Simulation summary

Crystal  Symmetry  Functional  Remark  Formation energy referenced to the C2/m phases of Ba3CoC4 and Ba3FeC4 [meV atom⁻¹]
triclinic Ba6FeCoC8  P-1, #2  WC  doubtful: it includes the strain energy of another functional's geometry  0.338